Calculated properties

When Sn replacing Y (SnY) in bixbyite Y2O3 (charge -2, spin 1/2, on the Y site with 6 O at a mean 2.28 Å, about C3 symmetry, nucleus: Sn with 3 O at 2.39 to 2.40 Å, part of the defect and with the most spin) is calculated with DD-PBE0 on HSE06 geometries (remark: this charge is never the stable one; the isotropic part lacks core polarization), the isotropic ¹¹⁹Sn hyperfine coupling constant A_iso is 762 MHz and the A_dip(¹¹⁹Sn) (A∥ = A_iso + 2A_dip) is -433 MHz.

We ran HSE06 on Pd on Al's site in Al7BN8 (Cm) (an ordered alloy, on the 4b site with 4 N neighbours at a mean 1.90 Å) and found that its E_ZPL (electron capture, initial charge 0) is 2.78 eV, its relaxation energy for electron capture in charge state 0 is 0.73 eV, its average phonon energy ⟨ħω⟩ for electron trapping at a defect of charge 0 is 82 meV, its lower-bound Huang-Rhys factor for capture of an electron by the defect with charge 0 is 9.0, its classical energy barrier to non-radiative electron capture by the defect in charge state 0 is 1.43 eV and its emission peak energy for radiative electron capture in charge state 0 is 2.05 eV.

We ran LAK ΔSCF on r²SCAN geometries on an added Al atom (bonded to 1 O at 1.82 Å, 1 C at 2.07 Å and 2 Al at 2.74 to 2.78 Å; in the electrode's outer plane) at Al on Ti's site (in the electrode's outer plane) in a stack of monoclinic HfO2(001) between Ti3AlC(001) electrodes (remark: atoms' shifts narrowly missed their lab check; one small model of the interface; the stack's own moments are left out; the frozen core made Al's shifts 12% off in test molecules) and found that its shift in the aluminum 2p binding energy from its average in the interior of the electrode in the structure without the defect is 1.24 eV.

We ran r²SCAN on Ga on Si's site next to Se on Si's site in diamond cubic Si (Fd-3m) (net spin 0 μB at charge +1 and 1 μB at charge 0) (remark: depends on the cell's size; this method missed its lab check) and found that its (+1/0) defect level above the top of the valence band is 0.62 eV and its (+1/0) defect level below the bottom of the conduction band is 0.15 eV.

We ran HISS on near-interface N_O plus H in an a-HfO2/a-InGaZn4O7 stack (a-InGaZn4O7 side of interface 1, d = 0.5 Å) (remark: one site in one model; the defect moves or rebonds away from this site; the passivant doesn't stay bonded at the defect; a nearby site is lower; a lower state of another sort isn't counted; includes a wider rearrangement of the stack; its depth differs with its charge; not checked against measurements) and found that its hydrogen binding energy (positive when bound, relative to the free atom) for a charge-conserving reaction at q = +4 is 3.72 eV.

When an O atom (bonded to 3 In; 3.89 Å from the defect) at an O vacancy (charge 0; the missing O was bonded to 3 In and 1 Ga; nearest metals In at 1.8 Å, In at 2.0 Å, Ga at 2.1 Å, In at 2.7 Å and Ga at 3.7 Å) in amorphous In-Ga oxide (In:Ga = 3:1) is calculated with r²SCAN (remark: not checked against measurements; a learned potential made the glass; it may ionize in a larger cell; with the core hole its sign may differ), the O 1s BE shift (initial state only) vs. mean O BE of the defect-free film is -0.62 eV and the initial-state ΔBE(O 1s) vs. the same atom without the defect is -0.13 eV.

When the reaction CH3CH2OH* → CH2CH2OH* + H* on Mo(110) with 1.1 toluene per nm² preadsorbed (periodic surface cell of 1.75 square nanometres) is calculated with optB88-vdW//rev-vdW-DF2 (remark: the same calculation in rev-vdW-DF2 missed its lab check on clean surfaces' barriers; any barrier to entering the layer is left out), the transition-state energy referenced to the vapour-phase reactant is -0.10 eV.

We ran r²SCAN on a Zn atom (bonded to 4 O; 3.51 Å from the defect) at an O vacancy holding one H (charge -1; as H on metal; the missing O was bonded to 3 In and 2 Zn; nearest metals In at 1.8 Å, Zn at 2.1 Å, In at 2.3 Å, In at 2.8 Å and Zn at 2.9 Å) in In-Zn-O in the amorphous phase (In:Zn at. ratio 1:2) (remark: such values missed their lab check; a learned potential made the glass; it may ionize in a larger cell; metals trap two of the electrons, and in HSE06 such forms are almost never as stable as charge +1) and found that its zinc-67 quadrupolar coupling C_Q is -17.3 MHz and its asymmetry parameter of the nuclear quadrupole interaction is 0.85.

We ran r²SCAN+rVV10 with HSE06 band edges on Pd on Sb's site in orthorhombic Sb2Se3 (Pnma) (on the 4c site with 5 Se neighbours at a mean 2.84 Å) and found that its q_max (stable charge states) is 1 e and its lower end of the stable charge-state range is -3 e.

We ran PBEsol on HSE06 geometries on Si on C's site next to Ti on Si's site in 4H-SiC (P63mc) (4H polytype, charge +1, spin 1/2, on the quasi-cubic site of C and the quasi-cubic site of Si, about C3v symmetry) and found that its total carbon spin population is 0.39 electrons, its total silicon spin population is 0.45 electrons and its total titanium spin population is 0.16 electrons.

When an N atom (bonded to 2 C and Hf, and to Hf of the surface; one of 2 alike) of intact adsorbed Hf(NMe2)4 on (001)-oriented monoclinic HfO2 after surface hydroxylation (7.6 × 10¹⁴ OH/cm² in bridging sites) (areal coverage of 0.95 per square nanometer) is calculated with r²SCAN ΔSCF on r²SCAN+rVV10 geometries (remark: not checked against measurements; at best metastable, as a reacted form is lower), the N 1s core-level shift with respect to N bound to 2 C and Hf in gas-phase Hf(NMe2)4 is -0.31 eV, the ΔBE_initial(N 1s) relative to N bound to 2 C and Hf in gas-phase TDMAHf is 0.84 eV and the part of the N 1s core-level shift arising from screening of the core hole, referenced to N bonded to 2 C and Hf in tetrakis(dimethylamino)hafnium vapor is -1.15 eV.

When the reaction Ru(hfac)2(CO)2* → Ru(hfac)2(CO)* + CO* on Ru(0001) precovered with 15.7 Zn per nm² (1.59 nm² cell, hfac: hexafluoroacetylacetonate) is calculated with harmonic transition-state theory on RPBE//rev-vdW-DF2 (remark: may be too fast, as any rise to the separated fragments isn't counted; the reactant is unbound in this method, so this means little), the log10 of the rate constant of the forward reaction in s⁻¹ at 200 °C is -17.0, the log10 of the rate constant of the forward reaction in s⁻¹ at 300 °C is -11.7 and the log10 of the rate constant of the forward reaction in s⁻¹ at 400 °C is -8.1.

We ran r²SCAN on an In atom (bonded to 5 O and 1 H; to 6 O without the defect; 1.91 Å from the defect) at an O vacancy holding two H (charge +2; as one H on metal and a hydroxyl; the missing O was bonded to 2 In and 1 Zn; nearest metals Zn at 1.9 Å, In at 2.3 Å, In at 2.5 Å, Zn at 2.7 Å and In at 3.4 Å) in In-Zn-O in the amorphous phase (In:Zn at. ratio 5:1) (remark: such values missed their lab check, which had only other elements; a learned potential made the glass) and found that its ¹¹⁵In C_Q is -161 MHz and its asymmetry parameter of the nuclear quadrupole interaction is 0.59.

We ran r²SCAN with HSE06 band edges on interstitial Ni in InAl3P4 (P-43m) (an ordered alloy) (remark: a lower state may be missing) and found that its lower end of the stable charge-state range is 0.00 e.

We ran r²SCAN on HSE06 geometries on Al replacing B adjacent to antisite N on the B sublattice (AlB–NB) in hexagonal BN (at the measured lattice, charge -1, spin 1/2, about C1 symmetry, nucleus: B with 3 N at 1.48 to 1.50 Å, with the most spin) (remark: this charge is never the stable one; a lower, rearranged state exists; in a test radical the isotropic part was over 25% off the all-electron value) and found that its isotropic ¹¹B hyperfine coupling constant is 60.7 MHz and its A_dip(¹¹B) (A∥ = A_iso + 2A_dip) is 20.6 MHz.

When vanadium replacing Al in cubic AlAs (μ_tot(q = 0) = 2 μB, μ_tot(q = -1) = 3 μB) is calculated with HSE06 + one-dimensional multiphonon theory (remark: from an extrapolated curve; such values missed their lab check badly, and real capture can be far faster), the direct NMP electron capture cross section, 300 K, charge state 0 is 1.4e-15 cm², the direct NMP electron capture cross section, 150 K, charge state 0 is 5.7e-16 cm², the direct NMP electron capture cross section, 450 K, charge state 0 is 2.1e-15 cm², the electron trapping coefficient at 300 K via direct multiphonon emission, trap charge state 0 prior to capture is 2.7e-08 cm³/s and the activation energy of the electron capture cross-section near 300 K, charge state 0 is 0.03 eV.

We ran RPBE//rev-vdW-DF2 on the reaction TaH2(NH3)Cp2* → TaH2Cp2* + NH3* on N-terminated ε-TaN(10-11) (remark: this method puts whole depositions too far uphill; an adsorbate's ring lies on the surface, and has nearly left its metal) and found that its reaction energy with each species adsorbed separately is -1.15 eV.

When the etch step (*N)2Si(OH)2 + H2O(g) → (*N)Si(OH)3 + *NH (H2O breaking the Si-N back bond; once the site has reacted with 1 H2O; the site also has a dative bond to *NH2) on β-Si3N4(0001) with 6.0 OH and 6.0 NH per nm² (1.50 nm² cell) is calculated with rev-vdW-DF2//r²SCAN+rVV10 (remark: r2SCAN+rVV10 missed its lab check on barriers; a higher saddle may lie on the way; includes the relief of any strain from the step before; the surface is metastable, as it has a lower form), the E(TS) − E(adsorbed reactants) is 1.21 eV and the saddle-point energy relative to the separated-reactant asymptote is 0.48 eV.

We ran PBEsol on HSE06 geometries on Cu replacing Zn adjacent to N replacing O (CuZn–NO) in B4 ZnO (charge +3, spin 1/2, about Cs symmetry, nucleus: O with 4 Zn at 1.91 to 2.10 Å, 4.01 Å from the atom with the most spin) (remark: may be spin-contaminated) and found that its ¹⁷O hyperfine coupling (Axx + Ayy + Azz)/3 is 2.29 MHz, its anisotropic ¹⁷O hyperfine coupling constant b (A∥ = a + 2b) is 0.53 MHz, its oxygen-17 quadrupole coupling constant (QCC) is -0.98 MHz and its net spin within the atom's Voronoi cell is -0.004 electrons.

When an Al atom (bonded to 4 O at 1.71 to 1.84 Å; 2.7 Å from the defect's centre; 0.2 Å into the amorphous In3GaZn2O8 from the interface) at an O vacancy (charge +2; 1.2 Å into the amorphous Al2O3 from the interface) in a stack of amorphous Al2O3 on amorphous In3GaZn2O8 is calculated with r²SCAN ΔSCF on HSE06 geometries (remark: atoms' shifts narrowly missed their lab check; one small model of the interface; includes a wider rearrangement of the stack; the frozen core made Al's shifts 12% off in test molecules; includes this model's interface dipole), the Al 2p BE shift (reference: mean peak position inside the amorphous Al2O3, defect absent) is -0.12 eV.

When an ordered monolayer of the phosphonic acid C10H6F17O3P (R-PO(OH)2 → RPO3H* + ½ H2, R = 1H,1H,2H,2H-perfluorodecyl) on bare (110) surface of NiAl is calculated with BEEF-vdW on rev-vdW-DF2 geometries (remark: not checked against measurements; a small difference, which magnifies errors), the differential reaction energy per molecule from 2.47 to 2.89 molecules/nm² (negative = favorable) is -3.4 eV and the differential reaction energy per molecule from 2.89 to 3.46 molecules/nm² (negative = favorable) is -2.4 eV.

When the reaction H2* + Cl* → HCl* + H* on Al-terminated Al3Ti(110) precovered with 11.4 Cl per nm² (periodic surface cell of 1.4 square nanometres) is calculated with optB88-vdW//rev-vdW-DF2 (remark: not checked against measurements; the surface itself rearranges; an adsorbed state may be short-lived; the layer rearranges into a lower form than its reference; the layer has a lower arrangement that the search missed; may include a further rebuilding of the surface), the reaction energy with each species adsorbed separately is 0.27 eV.

We ran r²SCAN ΔSCF on r²SCAN+rVV10 geometries on a Si atom (in C4H13N2O3Si; bonded to O and 2 N, and to O of the surface) of the adsorbed product of the step O-SiH(NMe2)2* + O3 → O-Si(NMe2)2(OOOH)* (earlier: SiH(NMe2)3 binds at O-H and loses NMe2 as HNMe2) on α-cristobalite SiO2(101) with 4.9 single silanols per nm² (coverage 0.61 per nm²) (remark: its lab check passed, but had no case like this; the product may have lower forms) and found that its Si 2p3/2 BE (vs. E_vac of the adsorbate-free surface, one-point calibration to experiment) is 107.77 eV, its Si 2p3/2 CLS relative to the substrate component is -0.87 eV, its initial-state contribution to the substrate-referenced silicon 2p3/2 binding-energy shift is -0.60 eV and its Si 2p3/2 core-level shift from the substrate line (final-state part only) is -0.27 eV.

We ran r²SCAN on an O atom (bonded to 1 In and 2 Ga; 3.86 Å from the defect) at an O vacancy with one H 4.3 Å away (charge -1; as H on metal; the missing O was bonded to 1 In and 2 Ga; the metals nearest to the vacant site are Ga at 1.6 Å, Ga at 1.7 Å, In at 1.8 Å, Ga at 2.7 Å and Ga at 4.2 Å) in In-Ga-O in the amorphous phase (In:Ga at. ratio 1:1) (remark: such values missed their lab check; a learned potential made the glass; metals trap two of the electrons, and in HSE06 such forms are almost never as stable as charge +1) and found that its ¹⁷O QCC (C_Q) is 3.87 MHz and its asymmetry parameter of the nuclear quadrupole interaction is 0.50.

We ran RPBE on rescaled rev-vdW-DF2 geometries on a single Nb_Al defect in the first atomic layer of RhAl(110) (Al/Rh termination) (remark: the same calculation in rev-vdW-DF2 missed its lab check on pure metals) and found that its substitutional energy of Nb at the Al site (μ_Nb and μ_Al from the pure solids) is 1.44 eV and its E_seg (vs. equivalent site 4.3 Å deep, negative when this site is preferred) is -0.30 eV.

We ran r²SCAN on a Zn atom (neighbours O at 1.87, 1.98, 2.00 and 2.47 Å; nearest metal Zn at 2.87 Å; 3.32 Å from the defect) at an O vacancy (charge +2; the missing O was bonded to 3 Ga; nearest metals Ga at 2.3 Å, Ga at 2.3 Å, Ga at 2.9 Å, Ga at 3.0 Å and Zn at 3.3 Å) in Ga-Zn-O in the amorphous phase (Ga:Zn at. ratio 5:1) (remark: not checked against measurements; a learned potential made the glass; includes a lasting rearrangement of the glass; without the cell's charged background, about 0.2 eV higher per unit of positive charge; with the core hole its sign may differ) and found that its Zn 1s BE shift (initial state only) vs. mean Zn BE of the defect-free film is 0.56 eV and its initial-state ΔBE(Zn 1s) vs. the same atom without the defect is 0.59 eV.

We ran HSE06 ΔSCF on an O atom (bonded to 3 Al at 1.79 to 1.89 Å; 2.8 Å from the defect's centre; 2.6 Å into the amorphous Al2O3 from the interface) at an O vacancy (charge 0; 0.8 Å into the amorphous Al2O3 from the interface) in a stack of Al2O3 on In0.5Ga0.5As(001) with cation termination (remark: atoms' shifts narrowly missed their lab check; one small model of the interface; the alloy is an ordered stand-in; atoms move off their sites) and found that its O 1s BE shift (reference: mean peak position inside the amorphous Al2O3, defect absent) is 0.18 eV.

We ran rev-vdW-DF2 on cyclo[C(O)CCHCH2CHCCH2CH2] adsorbed on Pt(111) and found that its nearest surface Pt distance from adsorbate O is 2.13 angstrom, its nearest surface Pt distance from adsorbate C is 2.04 angstrom, its d(O–C) in the adsorbate is 1.28 angstrom and its maximum C-C bond length within the adsorbate is 1.56 angstrom.

When a PKA on the S sublattice of WS2 (2H stacking, PKA with 3 bonded W, 150-atom cell, 0 K, lattice from r2SCAN+rVV10, launched along [-0.11 -0.89 1 -0.55] (104° from a bonded neighbour), path 1.1 Å from the S atom 4.7 Å in front, one trajectory with 15.7 eV recoil energy) is calculated with r²SCAN molecular dynamics, the PKA kinetic energy at t = 3.49 fs is 15.04 eV, the PKA kinetic energy at t = 5.87 fs is 14.15 eV, the PKA kinetic energy at t = 8.33 fs is 13.09 eV, the PKA kinetic energy at t = 12.22 fs is 11.44 eV, the PKA kinetic energy at t = 17.84 fs is 9.44 eV and the PKA kinetic energy at t = 27.2 fs is 7.76 eV.

When an O atom (bonded to 2 Ga and 1 Zn; 3.01 Å from the defect) at an O vacancy with one H 4.0 Å away (charge -1; as H on metal; the missing O was bonded to 2 In and 1 Ga; the metals nearest to the vacant site are Zn at 1.7 Å, In at 2.0 Å, In at 2.5 Å, Zn at 3.0 Å and Ga at 3.5 Å) in melt-quenched amorphous InGaZnO4 (quench rate 270 K/ps) is calculated with r²SCAN (remark: such values missed their lab check; a learned potential made the glass; it may ionize in a larger cell; metals trap two of the electrons, and in HSE06 such forms are almost never as stable as charge +1; the sign means little, as η is near 1), the ¹⁷O QCC (C_Q) is 3.12 MHz and the asymmetry parameter of the nuclear quadrupole interaction is 0.96.

We ran HSE06 at r²SCAN's lattice on C on Al's site next to Si on Al's site in alpha-Al2O3 (R-3c) (charge -1, C1 symmetry, local vibrational mode: the highest of 5) (remark: its lab check passed, but had no case like this) and found that its harmonic vibrational wavenumber is 1207 cm-1.

We ran DD-PBE0 on HSE06 geometries on F replacing O adjacent to La replacing Hf (FO–LaHf) in HfZrO4 (#7) (spin-1/2 center of approximate C1 symmetry in the -1 charge state, on the O site bonded to 1 Hf and 2 Zr (mean bond length 2.11 Å), polar o-phase, Hf and Zr ordered on alternate (001) planes) and found that its total fluorine spin population is 0.01 electrons, its total hafnium spin population is 0.14 electrons, its total lanthanum spin population is 0.00 electrons, its total oxygen spin population is 0.31 electrons and its total zirconium spin population is 0.53 electrons.